DFT results

Compound  Symmetry  Case  Method  Formation enthalpy [eV]
K3Ta2PbO9  P-3m1  neutral O vacancy (next to 1 Pb and 1 Ta), 30-atom cell, from the pure elements  GGA-PBEsol  0.1